Formula	Case	Functional	Remark	Distance between Cu and its nearest neighbor As in the +1 charge state [Å]	Displacement of Cu from the lattice site in charge state +1 [Å]	Distance between Cu and its nearest neighbor As in the 0 charge state [Å]	Displacement of Cu from the lattice site in charge state 0 [Å]	Distance between Cu and its nearest neighbor As in the -1 charge state [Å]	Displacement of Cu from the lattice site in charge state -1 [Å]
CuAu-ordered GaAlAs₂	Cu on the Al site, alloy with ordered site occupancies	hybrid DFT (HSE06)	this charge state isn't settled	2.35	0.05	2.37	0.05	2.38	0.03